{"formula": "NiAl", "sg": "Pm-3m", "case": "Co on Al's site at the antiphase boundary on (112), with a shift of 1/2[11-1]", "xc": "DFT-r2SCAN", "m_Co at the fault-plane nearest site [Bohr magnetons]": 1.73, "magnetic moment of Co far from the fault [Bohr magnetons]": 1.94}